When amorphous N18.18O45.45Si36.36 is calculated with r²SCAN+rVV10 (remark: a learned potential made the glass; the cells have voids), the harmonic heat capacity (100 K) is 0.225 J/(g K), the harmonic heat capacity (150 K) is 0.376 J/(g K), the harmonic heat capacity (200 K) is 0.507 J/(g K), the harmonic heat capacity (250 K) is 0.621 J/(g K), the harmonic heat capacity (300 K) is 0.717 J/(g K) and the harmonic heat capacity (400 K) is 0.865 J/(g K).